ordered HfS<sub>0.5</sub>Se<sub>1.5</sub> (P-3m1, trigonal), P-3m1-ordered, unlike-pair fraction 12% / PBE+D3(BJ) / formation energy: -1.42 eV/atom
AuPtCs<sub>2</sub>O<sub>6</sub> (Fm-3m, cubic) / SevenNet-l3i5 (machine-learned potential) / formation energy: -0.23 eV/atom
IrCo2 (P-3m1) / PBEsol (remark: not the ground state) / formation energy: 0.09 eV/atom
δ-WN (P-6m2, hexagonal) / LDA / formation energy: -0.51 eV/atom [experimental value: formation enthalpy = -24.5 kJ/mol, or -0.127 eV/atom (δ, WC-type, 298 K)]
In6P5As (C222) / LDA (remark: doubtful: it includes the strain energy of another functional's geometry) / formation energy: -0.21 eV/atom
SnBaO<sub>2</sub> (P4mm, tetragonal) / LDA (remark: doubtful: it includes the strain energy of another functional's geometry) / formation energy: -2.14 eV/atom
In<sub>5</sub>N<sub>2</sub>P<sub>3</sub> (Imm2, orthorhombic) / PBEsol / formation energy: -0.03 eV/atom
VLiS<sub>2</sub> (C2/m, monoclinic) / PET-OMat-S (machine-learned potential) / formation energy: -1.10 eV/atom
KLaRu2O6 (P4/mmm) / PBE (remark: doubtful: it includes the strain energy of another functional's geometry) / formation energy: -1.68 eV/atom
Ge<sub>7</sub>Se<sub>6</sub>Te (C2/m, monoclinic) / LAK / formation energy: -0.01 eV/atom
ScInCu<sub>2</sub>O<sub>4</sub> (C2/m, monoclinic) / PBEsol / formation energy: -1.78 eV/atom
InI (F-43m) / SCAN / formation energy: -0.44 eV/atom [experimental value: InI (Cmcm): formation enthalpy = -116.3 kJ/mol (298 K)]
In<sub>2</sub>PbO<sub>4</sub> (Cc, monoclinic) / PBE / formation energy: -1.31 eV/atom
AlBAs<sub>2</sub> (P3m1, trigonal) / LDA (remark: doubtful: it includes the strain energy of another functional's geometry) / formation energy: 0.22 eV/atom
AlGaC (F-43m, cubic) / r2SCAN+SOC / formation energy: 1.03 eV/atom
Ag<sub>4</sub>Co (P-1, triclinic) / LDA / formation energy: 0.31 eV/atom